DFT results

We ran r2SCAN meta-GGA on KNO2 (Cm) (remark: signs depend on the cell's orientation) and found that its piezoelectric stress coefficient (e31) is -0.11 C/m², its piezoelectric stress coefficient (e32) is -0.01 C/m², its piezoelectric stress coefficient (e33) is 0.04 C/m² and its piezoelectric stress coefficient (e35) is -0.01 C/m².

When Y5Mo2O12 (Pmn21) is calculated with r2SCAN+U and HSE06 (remark: signs depend on the cell's orientation), the piezoelectric stress coefficient (e15) is 0.01 C/m², the piezoelectric stress coefficient (e24) is 0.01 C/m², the piezoelectric stress coefficient (e31) is 0.27 C/m², the piezoelectric stress coefficient (e32) is -0.13 C/m² and the piezoelectric stress coefficient (e33) is 0.23 C/m².

When GaAl₂As₃ (Cc) is calculated with r2SCAN meta-GGA (remark: signs depend on the cell's orientation), the piezoelectric stress coefficient (e11) is -0.10 C/m², the piezoelectric stress coefficient (e12) is 0.10 C/m², the piezoelectric stress coefficient (e13) is 0.00 C/m², the piezoelectric stress coefficient (e15) is -0.07 C/m², the piezoelectric stress coefficient (e24) is -0.07 C/m² and the piezoelectric stress coefficient (e26) is 0.10 C/m².

We ran r2SCAN+U and HSE06 on Sr₃Co₂NbO₉ (C2) (remark: signs depend on the cell's orientation) and found that its piezoelectric stress coefficient (e34) is 2.56 C/m² and its piezoelectric stress coefficient (e36) is 2.61 C/m².

When CdC₇H₂O₆·3H₂O (P1) is calculated with r2SCAN meta-GGA (remark: signs depend on the cell's orientation), the piezoelectric stress coefficient (e31) is 0.42 C/m², the piezoelectric stress coefficient (e32) is 0.22 C/m², the piezoelectric stress coefficient (e33) is -0.10 C/m², the piezoelectric stress coefficient (e34) is 0.09 C/m², the piezoelectric stress coefficient (e35) is -0.10 C/m² and the piezoelectric stress coefficient (e36) is -0.21 C/m².

When Ga₅O₇(OH) (P6₃mc) is calculated with r2SCAN meta-GGA (remark: signs depend on the cell's orientation), the piezoelectric stress coefficient (e15) is 0.40 C/m², the piezoelectric stress coefficient (e31) is 0.26 C/m² and the piezoelectric stress coefficient (e33) is 0.07 C/m².

When BaSrSeS (R3m) is calculated with r2SCAN+rVV10 and r2SCAN (remark: signs depend on the cell's orientation), the piezoelectric stress coefficient (e15) is 0.03 C/m², the piezoelectric stress coefficient (e22) is -0.03 C/m², the piezoelectric stress coefficient (e31) is 0.03 C/m² and the piezoelectric stress coefficient (e33) is -0.01 C/m².

When Mg₂SiO₄ (I4̄2d) is calculated with r2SCAN meta-GGA (remark: signs depend on the cell's orientation), the piezoelectric stress coefficient (e14) is 0.62 C/m² and the piezoelectric stress coefficient (e36) is 1.09 C/m².

We ran r2SCAN meta-GGA on Zr₂Pt₂GaSb (I4̄2d) (remark: signs depend on the cell's orientation) and found that its piezoelectric stress coefficient (e14) is -0.21 C/m² and its piezoelectric stress coefficient (e36) is -0.18 C/m².

When cubic ZrOS is calculated with r2SCAN meta-GGA (remark: signs depend on the cell's orientation), the piezoelectric stress coefficient (e14) is -0.57 C/m².

We ran r2SCAN and HSE06 on GdY₃O₆ (C2) (remark: signs depend on the cell's orientation) and found that its piezoelectric stress coefficient (e34) is 0.02 C/m² and its piezoelectric stress coefficient (e36) is 0.00 C/m².

When Re2O5(SO4)2 (Pba2) is calculated with r2SCAN+rVV10 and r2SCAN (remark: signs depend on the cell's orientation), the piezoelectric stress coefficient (e15) is 0.12 C/m², the piezoelectric stress coefficient (e24) is -0.01 C/m², the piezoelectric stress coefficient (e31) is 0.00 C/m², the piezoelectric stress coefficient (e32) is 0.06 C/m² and the piezoelectric stress coefficient (e33) is 0.22 C/m².